amorphous SiO2 with 4.1 OH/nm², reaction O-[C5H13O2Si]* + Mo(NtBu)2(NMe2)2 → O-Mo(NtBu)2(NMe2)* + [C5H13O2Si]NMe2 (Mo(NtBu)2(NMe2)2 = bis(tert-butylimido)bis(dimethylamido)molybdenum) at a full inhibitor layer of trimethoxy(propyl)silane (bound by Si(nPr)(OMe)3 + H* → SiC5H13O2* + CH4O; 2.8 per nm²), 1.45 nm² cell by rev-vdW-DF2//r2SCAN+rVV10 (remark: not checked against measurements; from a constrained structure, not a true saddle; one patch of a glass that a learned potential made; the slab has a lower form) → transition-state energy (relative to the separated reactants) 4.33 eV, activation barrier (from the adsorbed state) 5.03 eV